Computed values

Formula; Symmetry; System; Method; Remark; Result
amorphous indium gallium zinc oxide with an atomic ratio of In:Ga:Zn = 5:1:3; -; "nearest metal to an H on metal at an O vacancy holding one H (charge -1; with two electrons trapped on metals)"; r2SCAN ΔSCF; "not checked against measurements; a learned potential made the glass; without the cell's charged background, about 0.2 eV higher per unit of positive charge; most sites may ionize in a larger cell; most sites are probably less stable than at charge +1"; "site-averaged In 3d CLS (5 In sites, site BE minus mean In BE in the defect-free film) -0.16 eV; lower end of the range of In 3d binding-energy shifts ΔEb at 5 In sites (zero at the In mean of the film without defects) -0.44 eV; shift in In 3d core-electron binding energy (ΔCEBE) from the In average of the film without defects, maximum of 5 indium sites 0.06 eV; site-averaged Zn 2p CLS (10 Zn sites, site BE minus mean Zn BE in the defect-free film) -0.12 eV; lower end of the range of Zn 2p binding-energy shifts ΔEb at 10 Zn sites (zero at the Zn mean of the film without defects) -0.58 eV; shift in Zn 2p core-electron binding energy (ΔCEBE) from the Zn average of the film without defects, maximum of 10 zinc sites 0.69 eV"
InGaZnO4 quenched into the amorphous state at 270 K ps⁻¹; -; metal atom (of those within 4 Å) whose 1s level changes most at an O vacancy (charge +2); LAK ΔSCF on r2SCAN geometries; "not checked against measurements; a learned potential made the glass; without the cell's charged background, about 0.2 eV higher per unit of positive charge; some sites aren't minima in HSE06; some sites include a lasting rearrangement of the glass"; "site-averaged In 3d CLS (14 In sites, site BE minus mean In BE in the defect-free film) 0.41 eV; lower end of the range of In 3d binding-energy shifts ΔEb at 14 In sites (zero at the In mean of the film without defects) 0.04 eV; shift in In 3d core-electron binding energy (ΔCEBE) from the In average of the film without defects, maximum of 14 indium sites 0.83 eV; In 3d core-level shift (CLS) averaged over the 8 sites with 5 O as bonded neighbours and referenced to the mean In binding energy in the defect-free film 0.31 eV"
amorphous indium gallium zinc oxide with an atomic ratio of In:Ga:Zn = 2:3:1; -; "In atom (neighbours O at 2.16, 2.20, 2.21, 2.22 and 2.49 Å; H at 1.81 Å; nearest metal Ga at 3.02 Å; 1.81 Å from the defect) at an O vacancy with one H 2.1 Å away (charge -1; as H on metal; the missing O was bonded to 1 In and 2 Ga; the metals nearest to the vacant site are Ga at 1.6 Å, Ga at 1.6 Å, In at 2.3 Å, Ga at 3.5 Å and Ga at 3.8 Å)"; LAK ΔSCF on r2SCAN geometries; "not checked against measurements; a learned potential made the glass; metals trap two of the electrons, and in HSE06 such forms are almost never as stable as charge +1; without the cell's charged background, about 0.2 eV higher per unit of positive charge"; In 3d chemical shift in binding energy, referenced to the average of all In sites in the defect-free film 0.15 eV
amorphous In-Zn-O with In:Zn = 2:1; -; "In atom (with a share of the trapped electrons; neighbours O at 2.02, 2.06, 2.13 and 2.14 Å; nearest metal In at 3.05 Å; 3.73 Å from the defect) at an O vacancy (charge 0; the missing O was bonded to 3 In and 1 Zn; nearest metals In at 1.6 Å, Zn at 1.8 Å, In at 2.0 Å, In at 2.9 Å and In at 3.7 Å)"; r2SCAN ΔSCF; "not checked against measurements; a learned potential made the glass; includes a lasting rearrangement of the glass"; In 3d chemical shift in binding energy, referenced to the average of all In sites in the defect-free film 0.23 eV
amorphous indium gallium zinc oxide with an atomic ratio of In:Ga:Zn = 1:1:2; -; "In atom (neighbours O at 2.04, 2.05, 2.07 and 2.14 Å; nearest metal Zn at 3.03 Å; 2.16 Å from the defect) at an O vacancy (charge +2; the missing O was bonded to 1 In, 1 Ga and 1 Zn; nearest metals In at 2.2 Å, Ga at 2.3 Å, Zn at 2.4 Å, Zn at 3.2 Å and Zn at 3.3 Å)"; r2SCAN ΔSCF; "not checked against measurements; a learned potential made the glass; without the cell's charged background, about 0.2 eV higher per unit of positive charge"; In 3d chemical shift in binding energy, referenced to the average of all In sites in the defect-free film 0.84 eV
amorphous In-Ga oxide (In:Ga = 1:2); -; "In atom (neighbours O at 2.09, 2.11, 2.16, 2.20, 2.22 and 2.26 Å; nearest metal Ga at 3.07 Å), defect-free, quenched sample 6"; LAK ΔSCF on r2SCAN geometries; "not checked against measurements; a learned potential made the glass"; In 3d chemical shift in binding energy, referenced to the average of all In sites in the defect-free film -0.03 eV
amorphous HfO2 on an amorphous InGa3Zn2O8 substrate; -; "In atom (bonded to 3 O at 2.08 to 2.16 Å and 1 N at 2.16 Å; bonded to the added N; 6.0 Å into the amorphous InGa3Zn2O8 from the other interface) at an O vacancy with added N (charge -1; 6.2 Å into the amorphous InGa3Zn2O8 from the interface) in a stack"; HSE06 ΔSCF; "atoms' shifts narrowly missed their lab check; one small model of the interface; includes a wider rearrangement of the stack"; ΔBE (In 3d, same atom, with defect minus without) -0.29 eV
amorphous indium gallium zinc oxide with an atomic ratio of In:Ga:Zn = 2:1:1; -; "In atom (neighbours O at 2.12, 2.18, 2.21 and 2.31 Å; H at 1.74 Å; nearest metal Ga at 3.02 Å; 1.74 Å from the defect) at an O vacancy with one H 2.1 Å away (charge -1; as H on metal; the missing O was bonded to 2 In and 1 Ga; the metals nearest to the vacant site are Ga at 1.5 Å, In at 1.7 Å, In at 2.3 Å, Ga at 3.8 Å and In at 3.9 Å)"; r2SCAN ΔSCF; "not checked against measurements; a learned potential made the glass; metals trap two of the electrons, and in HSE06 such forms are almost never as stable as charge +1; without the cell's charged background, about 0.2 eV higher per unit of positive charge"; In 3d chemical shift in binding energy, referenced to the average of all In sites in the defect-free film 0.06 eV
zinc-blende InP; F-43m; Ta on In's site, charge +2, atom: In with 4 P at 2.54 to 2.66 Å, 4.2 Å from the defect; r2SCAN ΔSCF; "such values missed their lab check, which had only other elements; one k-point can split like atoms by about 0.3 eV"; "ΔEB(In 3d) relative to the perfect crystal 0.54 eV; In 3d initial-state CLS vs. defect-free bulk 0.57 eV; core-hole screening component of the indium 3d XPS chemical shift vs. the defect-free crystal -0.03 eV"
amorphous Al2O3 on an amorphous InGaZn4O7 substrate; -; "In atom (bonded to 4 O at 2.02 to 2.14 Å and 1 F at 2.10 Å; bonded to the added F; 2.7 Å into the amorphous InGaZn4O7 from the interface) at an O vacancy with added F (charge +1; 1.0 Å into the amorphous InGaZn4O7 from the interface) in a stack"; HSE06 ΔSCF; "atoms' shifts narrowly missed their lab check; one small model of the interface; includes a wider rearrangement of the stack"; In 3d core-level shift with respect to the mean binding energy in the interior of a-InGaZn4O7 without the defect 0.59 eV
amorphous In-Ga-O with In:Ga = 3:1; -; "In atom (with a share of the trapped electrons; neighbours O at 2.15, 2.17, 2.21 and 2.27 Å; nearest metal In at 3.02 Å; 1.74 Å from the defect) at an O vacancy holding one H (charge -1; as H on metal; the missing O was bonded to 4 In; nearest metals In at 1.7 Å, In at 2.3 Å, In at 2.4 Å, In at 2.7 Å and In at 3.2 Å)"; HSE06 ΔSCF on r2SCAN geometries; "not checked against measurements; a learned potential made the glass; it may ionize in a larger cell; metals trap two of the electrons, and in HSE06 such forms are almost never as stable as charge +1; without the cell's charged background, about 0.2 eV higher per unit of positive charge"; In 3d chemical shift in binding energy, referenced to the average of all In sites in the defect-free film -0.72 eV
amorphous indium gallium zinc oxide with an atomic ratio of In:Ga:Zn = 3:1:1; -; "In atom (with a share of the trapped electrons; neighbours O at 2.23, 2.29, 2.30 and 2.39 Å; nearest metal In at 3.07 Å; 1.78 Å from the defect) at an O vacancy with one H 2.2 Å away (charge -1; as H on metal; the missing O was bonded to 4 In; the metals nearest to the vacant site are In at 1.8 Å, In at 2.0 Å, In at 2.4 Å, In at 2.6 Å and In at 3.7 Å)"; HSE06 ΔSCF on r2SCAN geometries; "not checked against measurements; a learned potential made the glass; it may ionize in a larger cell; metals trap two of the electrons, and in HSE06 such forms are almost never as stable as charge +1; without the cell's charged background, about 0.2 eV higher per unit of positive charge"; In 3d chemical shift in binding energy, referenced to the average of all In sites in the defect-free film -0.23 eV
amorphous indium gallium zinc oxide with an atomic ratio of In:Ga:Zn = 10:1:1; -; "nearest metal to an H on metal at an O vacancy holding one H (charge -1; with two electrons trapped on metals)"; HSE06 ΔSCF on r2SCAN geometries; "not checked against measurements; a learned potential made the glass; without the cell's charged background, about 0.2 eV higher per unit of positive charge; most sites may ionize in a larger cell; some sites aren't minima in HSE06; some sites include a lasting rearrangement of the glass; most sites are probably less stable than at charge +1"; "site-averaged In 3d CLS (17 In sites, site BE minus mean In BE in the defect-free film) 0.01 eV; lower end of the range of In 3d binding-energy shifts ΔEb at 17 In sites (zero at the In mean of the film without defects) -0.42 eV; shift in In 3d core-electron binding energy (ΔCEBE) from the In average of the film without defects, maximum of 17 indium sites 0.43 eV; average In 3d BE shift for the 11 sites with 4 O and 1 H nearest neighbors (vs. the In mean in the defect-free film) 0.08 eV; average In 3d BE shift for the 6 sites with 5 O and 1 H nearest neighbors (vs. the In mean in the defect-free film) -0.12 eV"
amorphous In-Zn-O with In:Zn = 1:1; -; "In atom (with a share of the trapped electrons; neighbours O at 2.13, 2.18, 2.22, 2.25 and 2.62 Å; nearest metal Zn at 2.74 Å; 1.96 Å from the defect) at an O vacancy (charge 0; the missing O was bonded to 3 In and 1 Zn; nearest metals Zn at 1.6 Å, In at 2.0 Å, In at 2.0 Å, In at 2.9 Å and In at 3.1 Å)"; LAK ΔSCF on r2SCAN geometries; "not checked against measurements; a learned potential made the glass"; In 3d chemical shift in binding energy, referenced to the average of all In sites in the defect-free film -0.13 eV